formula  symmetry  case  functional  remark  result
monoclinic ZrO$_2$  -  Nb$_{\mathrm{Zr}}$–F$_{\mathrm{i}}$ complex, charge -2, spin 1, about C1 symmetry, nucleus: Zr with 7 O at 2.08 to 2.25 Å, 3.51 Å from the atom with the most spin  r2SCAN on HSE06 geometries  hardly checked against measurements for such a metal; the isotropic part lacks core polarization; in a test radical the isotropic part was over 25% off the all-electron value  b(⁹¹Zr) (axial hf coupling, A∥ = a + 2b) -0.27 MHz
low-density a-InGaZnO$_4$ (ρ = 5.24 g/cm³)  -  Zn atom (neighbours O at 1.84, 1.90, 2.04 and 2.16 Å; nearest metal In at 3.00 Å; 3.02 Å from the defect) at interstitial H (charge +1; as a hydroxyl; nearest metals Zn at 2.5 Å, In at 2.7 Å, Zn at 3.0 Å, Zn at 3.1 Å and Ga at 3.4 Å)  LAK ΔSCF on r2SCAN geometries  not checked against measurements; a learned potential made the glass; includes a lasting rearrangement of the glass; without the cell's charged background, about 0.2 eV higher per unit of positive charge  Zn 2p BE shift vs. mean Zn BE of the defect-free film -0.15 eV
AlAs  F-43m  recoiling As atom, bonded to 4 Al, 144-atom cell at 0 K, kicked along [1 0.08 0.09], 55° from pointing at a bonded neighbour, on a line that passes 1.5 Å from the Al atom 4.5 Å ahead  r2SCAN molecular dynamics  not checked against measurements  stored energy E$_{stored}$ of the relaxed displacement damage from a primary knock-on atom of 14.3 eV 7.83 eV
V_S+NH defect near the interface of a-Al$_2$O$_3$ on single-layer MoS$_2$  -  1.5 Å from interface 1, on the MoS$_2$ monolayer side  r2SCAN+rVV10  one site in one model; this method missed its lab check  N–H separation at charge state 0 1.018 Å; harmonic wavenumber of the N-H stretching vibration for charge state 0 3462 cm^-1; anharmonic nitrogen-hydrogen stretching wavenumber, charge 0 3306 cm^-1; harmonic vibrational frequency of the N-D stretch, charge 0 2530 cm^-1; N-D local vibrational mode (LVM) frequency with anharmonic correction, charge state 0 2446 cm^-1
decomposition of Co(CH$_2$CHCH$_2$)(CO)$_3$* to Co(CH$_2$CHCH$_2$)(CO)$_2$* + CO* on H-covered Co/Si-terminated CoSi(100) at 15.4 H/nm²  -  slab cell with a surface area of 1.56 nm²  harmonic transition-state theory on RPBE//rev-vdW-DF2  an adsorbed state may be short-lived; may be too fast, as any rise to the separated fragments isn't counted; the reactant is unbound in this method, so this means little  log10(k$_f$/s⁻¹) at 200 °C 12.3; log10(k$_f$/s⁻¹) at 300 °C 12.6; log10(k$_f$/s⁻¹) at 400 °C 12.8
amorphous oxide of In and Ga in the atomic ratio 1:5  -  Ga atom (bonded to 4 O at 1.84 to 1.88 Å) (the higher in coupling of 2 such), pristine, quenched model 8  r2SCAN with semicore states  such values missed their lab check; a learned potential made the glass  ⁷¹Ga QCC (C_Q) 11.8 MHz
Si0.5Ge0.5(100)-(2×1), with one F on each dimer atom  -  etch step (*Ge)(*Si)GeF2 + F2(g) → (*Ge)GeF3 + *SiF (F2 breaking the Ge-Si back bond; once the site has reacted with 1 F2), at the Ge that starts bonded to F at 1.72, F at 1.78, Si at 2.40 and Ge at 2.43 Å, whose 2.40 Å bond breaks, 1.22 nm² cell  RPBE//r2SCAN+rVV10  not checked against measurements; a ligand bridges two atoms, which the equation doesn't show; one random arrangement of the alloy; other bonds change too  relative energy of the product (separated reactants = 0) -4.94 eV
clean, distorted cubic TaN(100) surface  -  surface Ta atom (bonded to 4 N, and to P of the adsorbate; 0.7 Å below the adsorbate-free surface's top heavy atom; one of 2 alike) beside reacted PCl3 (split into P (on N and Ta) and 3 × Cl (on Ta)), at a coverage of 0.65/nm²  PBEsol ΔSCF on r2SCAN+rVV10 geometries  its lab check passed, but had no case like this; the thin slab distorts; the surface is metastable, as it has a lower form; the slab is probably too thin, so it may be 0.4 eV off; other products may be lower  Ta 4f7/2 BE shift from the substrate signal -0.59 eV
cubic BN (F-43m) with Ge on 1.56% of the B sites (1.3×10²¹ cm⁻³)  -  periodic array of neutral dopants, at the undoped r2SCAN lattice, no spin-orbit coupling  LAK on r2SCAN geometries  the same calculation in HSE06 missed its lab check  Fermi energy referenced to the VBM 5.873 eV; m*$_e$,opt 0.430 m0; bare free-carrier plasmon energy 2.07 eV
amorphous In-Ga-Zn-O (In:Ga:Zn = 1:3:2)  -  Ga atom (bonded to 4 O; to 5 O without the defect; 2.34 Å from the defect) at an O vacancy (charge +2; the missing O was bonded to 3 Ga and 1 Zn; nearest metals Ga at 2.1 Å, Ga at 2.3 Å, Ga at 2.3 Å, Zn at 2.4 Å and Ga at 3.0 Å)  DFT-r2SCAN  not checked against measurements; a learned potential made the glass; without the cell's charged background, about 0.2 eV higher per unit of positive charge; with the core hole its sign may differ  initial-state Ga 1s core-level binding energy shift relative to the Ga average in the defect-free film 0.46 eV; defect-induced initial-state shift in the Ga 1s binding energy of the same atom 0.45 eV
Al vacancy near the SiO$_2$/polar-Al$_{0.25}$Ga$_{0.75}$N interfaces  -  d = 3.9 Å from interface 2 into Al$_{0.25}$Ga$_{0.75}$N, (000$\bar{1}$) N-face of Al$_{0.25}$Ga$_{0.75}$N abutting SiO$_2$, NN: 4 N  DFT-r2SCAN  one site in one model; a broken-symmetry spin state; the same calculation in HSE06 missed its lab check  effective electron correlation energy, U_eff, of the defect in charge state 0 1.13 eV
sapphire (Al$_2$O$_3$)  -  point defect C$_{\mathrm{O}}$, net spin moment: 0 μB for charge +4, 1 μB for charge +3  DFT-r2SCAN  it has rearranged away from the named sites; the same atoms are lower as another defect; an unsure charge correction; this method missed its lab check  transition level (+4/+3) above E$_v$ 0.60 eV; transition level (+4/+3) below E$_c$ 6.55 eV
β-Ga2O3  C2/m  Ca on Ga's site next to a vacancy of O, charge 0, spin 1/2, on the O site with 3 Ga at a mean 1.91 Å and the Ga site with 6 O at a mean 2.00 Å, about C1 symmetry, nucleus: Ga with 3 O at 1.83 to 1.86 Å, with the most spin  r2SCAN on HSE06 geometries  this charge is never the stable one; the isotropic part lacks core polarization; in a test radical the isotropic part was over 25% off the all-electron value  Fermi contact term for ⁶⁹Ga 2257 MHz; ⁶⁹Ga anisotropic hyperfine parameter b (A∥ = a + 2b) 80.1 MHz
gaseous RhCl3(CO)2  -  -  PBE0-D3(BJ)//ωB97X-D3(BJ)  -  singlet–triplet splitting E(T) − E(S) 41.4 kJ/mol
GaN  -  Be$_{\mathrm{Ga}}$–Mg$_{\mathrm{Ga}}$ complex, net spin moment: 1 μB for charge +1, 0 μB for charge 0  HISS  one charge is never the lowest (negative U); the spin is unsure  mass-weighted displacement ΔQ between charge states +1 and 0 2.02 amu^½ Å; maximum displacement of any atom between the q = +1 and q = 0 geometries 0.17 Å
the aqueous cleavage of the In-As bond of In(OH)2(H2O)-AsH2 (a cluster model of InAs) by HCl  -  3 further explicit waters, etchant at 1 mol/L, its parts already together, a path on which the metal first binds the new group  r2SCAN-D4/SMD//B3LYP-D4  this method missed its lab check; in ωB97M-V/SMD it lies below a neighboring minimum, so is no barrier from that side; includes the metal's uptake of water; the metal may hold too few waters  ΔG(TS3, In–As cleavage) vs. separated reactants at 25 °C -23.0 kJ/mol
H_i point defect near the interface of a-Al$_2$O$_3$ on a-SiO$_2$  -  3.6 Å from interface 1 in a-SiO$_2$, bonded to 1 O for q = +1 and to 1 Si for q = -1  DFT-r2SCAN  one site in one model; one charge is only metastable; its depth differs with its charge; the same calculation in HSE06 missed its lab check  defect level (+1/0) above E$_V$ of a-Al$_2$O$_3$ 4.45 eV
the reaction cyclo[CH(SiH3)CHCHCHCH]* → cyclo[CH(SiH2)CHCHCHCH]* + H* on Ni/Si-terminated NiSi(010) (axes b < a < c)  -  -  optB88-vdW//rev-vdW-DF2  the same calculation in rev-vdW-DF2 missed its lab check  E$_{TS}$ − E$_{IS}$, with the adsorbed reactant as initial state 0.09 eV; energy of the activated complex relative to the reactant in the gas phase -2.37 eV
Au  Fm-3m  Ge on Au's site at the 1/2⟨110⟩ 60° dislocation, Burgers vector 1/2⟨110⟩, line along ⟨110⟩, glide plane (111), one defect per 8.7 Å of line  DFT-PBEsol  -  nearest-neighbor distance of Ge in the bulk 2.87 Å; Löwdin charge of Ge in the bulk -0.76 e
rhombohedral AlLaO$_3$  R$\bar{3}$c, No. 167  point defect Ni$_{\mathrm{i}}$  DFT-HSE06  a lower state may be missing; this method missed its lab check on levels  300 K emission peak width (FWHM) for capture of a CBM electron by the +2 charge state 0.82 eV
low-cristobalite SiO$_2$ (101) facet terminated by single silanols at 4.9/nm²  -  F atom (in a molecule with no bond to the surface; bonded to Br; accepting 2 H bonds from O; one of 2 alike) of intact adsorbed BrF3, at a coverage of 0.61/nm²  r2SCAN+rVV10  -  interatomic distance between bonded F and Br atoms 1.95 Å; min. accepted H-bond length (H···A, donor O) 1.77 Å; vertical distance above the highest heavy atom of the adsorbate-free surface 1.2 Å
SiC  F$\bar{4}$3m, No. 216  interstitial Li at the Si core of the Lomer edge dislocation, Burgers vector 1/2⟨110⟩, line along ⟨110⟩, glide plane (001), core structure: 5/7 ring, one defect per 12.3 Å of line  DFT-r2SCAN  the crystal between the cell's cores is strongly sheared  distance between lithium and its closest atom in the bulk, charge +1 1.89 Å; q_Löwdin(Li), bulk, defect charge +1 0.78 e
heavily tin-doped InAs (F-43m, 1.1×10²¹ dopant atoms/cm³ on 6.25% of the arsenic sites)  -  periodically arranged neutral impurities, cell dimensions from r2SCAN+rVV10 for the undoped crystal, no spin-orbit interaction  TASK on r2SCAN geometries  not checked against measurements  ε$_v$ − ε$_F$ for the undoped host with a jellium background at matched hole concentration 0.290 eV
amorphous In-Ga-Zn-O (In:Ga:Zn = 1:2:1)  -  Ga atom (with a share of the trapped electrons; neighbours O at 1.82, 1.88 and 1.97 Å; nearest metal Ga at 2.44 Å; 1.87 Å from the defect) at an O vacancy (charge 0; the missing O was bonded to 2 Ga and 1 Zn; nearest metals Ga at 1.6 Å, Ga at 1.9 Å, Zn at 2.6 Å, Ga at 3.0 Å and Ga at 3.1 Å)  DFT-r2SCAN  such values missed their lab check; a learned potential made the glass; the sign means little, as η is near 1  ⁷¹Ga QCC (C_Q) -21.8 MHz; η$_Q$ 0.92
ordered Hf$_{0.5}$Zr$_{0.5}$O$_2$  Cmmm, No. 65  point defect La$_{\mathrm{Zr}}$, using elemental reference phases for the atomic chemical potentials  DFT-HSE06  a hybrid suits this metal reservoir poorly; not checked against measurements  formation energy at the VBM for charge state +1 3.38 eV
TiSi2  Cmcm  Pt on Ti's site  RPBE on r2SCAN geometries  not checked against measurements  solution energy of Pt relative to bulk Pt and bulk Ti 2.40 eV
short-circuited Mo(110)/Hf$_{0.5}$Zr$_{0.5}$O$_2$(001)/Mo(110) capacitor with a polar Pca2_1 film  -  8 cation planes, ordered alloy, bcc Mo in-plane strained to the film, abrupt interfaces and one domain, polarization from a cubic fluorite reference pointing toward the top interface, single O atom inserted between cation planes 6 and 7 from the bottom, one per 79 Å², neutral  r2SCAN+rVV10  not checked against measurements  added-O to nearest-Zr distance (relaxed) 2.09 Å; distance from the added O to the nearest O (after relaxation) 2.24 Å; added-O to nearest-Hf distance (relaxed) 2.08 Å
amorphous In-Ga oxide (In:Ga = 2:1)  -  O atom (bonded to 3 In at 2.11 to 2.18 Å), defect-free, quenched sample 7  LAK on r2SCAN geometries  such values missed their lab check; a learned potential made the glass  ¹⁷O QCC (C_Q) 5.53 MHz
NbN  P$\bar{6}$m2, No. 187  La diffusion by exchange with a vacancy, on the Nb sublattice, in a pair with one Nb vacancy  optB86b-vdW on r2SCAN geometries  not checked against measurements  impurity–vacancy binding energy (positive if attractive) 1.56 eV
reaction Ru(dmbd)(CO)3* → Ru(dmbd)(CO)2* + CO* on Ru(10-15)  -  dmbd: 2,3-dimethylbutadiene  harmonic transition-state theory on r2SCAN+rVV10//rev-vdW-DF2  the same calculation in rev-vdW-DF2 missed its lab check on barriers; a bond is so stretched that an adsorbate may be little more than its pieces; an earlier saddle may be higher; it probably has a faster way to split  log10 of the reverse rate constant in s⁻¹ at 300 °C, per site at unit coverages 1.8
Si–Si bond oxidation by ClO⁻ in water at a SiH$_2$-Si edge site of the H-capped Si10 cage cluster modeling Si(100)  -  3 additional explicit water molecules, 1 M etchant, stepwise oxidation  r2SCAN-D4/SMD//B3LYP-D4  this method missed its lab check  free energy of the pre-reaction complex with respect to the isolated reactants at 25 °C 38.0 kJ/mol; G$_{rel}$ of the 1st TS (forming Si–O bond, 25 °C, zero at separated reactants) 43.0 kJ/mol; free energy of the adduct intermediate relative to the isolated reactants at 25 °C 31.6 kJ/mol; Gibbs energy of the second transition state relative to the separated reactants (Si-O forms, Si-Si breaks and O-Cl breaks, 25 °C) 26.9 kJ/mol; G$_{rel}$ of the product complex (25 °C, reference: infinitely separated reactants) -401.6 kJ/mol
VSi$_2$  P6$_2$22, No. 180  B trapped at a vacancy of V, B with 4 Si and 3 V neighbors  DFT-r2SCAN  rough, from a coarse k-mesh  relaxation volume 6.1 Å3